PBE+D4 gives a two-dimensional crystal of monoclinic Bi2Sb2Se3Te3 [C2/m] (1-layer slab) (remark: doubtful: it includes the strain energy of another functional's geometry) an energy of formation of -0.2 eV/atom. DFT (PBE) predicts that triclinic HfO8TiZr2 [P-1] (remark: doubtful: it includes the strain energy of another functional's geometry) has an energy of mixing from HfZrO4 and TiZrO4 in the P21/c structure of 8.583 meV/atom. PBE+D3(BJ) gives a two-dimensional crystal of tetragonal FeS [P4/nmm] (thickness of 2 layers) (remark: doubtful) a cleavage energy of 0.5 J/m2. DFT (LDA) gives P substituting for O (site 4 of 12) in WMo3O12 [Pm] (4.17% P) a net spin moment of the cell of 0.998 μB and a largest spin moment on one atom of 0.543 μB. DFT (PBEsol) predicts that monoclinic Si4TiZr [Pm] has a density of states within about 0.4 eV of the Fermi level of 0.274 states/eV per atom. DFT (LDA) predicts that rhombohedral AlInNSb(11-20) surface [R3m] (film thickness 3.8 Å) has an ionization energy of 5.4 eV. DFT (PBE) predicts that a Br-for-Se substitution in cubic PdSe2 (1/16 substitution) has a density of states within about 0.4 eV of the Fermi level of 0.592 states/eV per atom. MACE-MPA-0 (machine-learned potential) gives tetragonal PaSb2(100) surface [P4/nmm] (film thickness 6.4 Å) a surface energy of 1.0 J/m2.